First-principles data

Q: What does DFT-r2SCAN give for Pd₃InP [P1]?
A: The density of states at the Fermi energy is 0.25 per eV per atom.